{"compound": "4H-SiC with aluminum doping of 10^17.8 cm⁻³ for a growth temperature of 1550 °C and an anion share of 1", "method": "r²SCAN", "log10 p (cm^-3)": 17.31, "log10 dopant solubility [cm^-3]": 20.00, "chemical potential excess over saturation [eV]": -1.41}